First-principles data

* Cd4HgS4Se (010) surface (Cm), 6.2 Å thick layer: HISS electron affinity 3.83 eV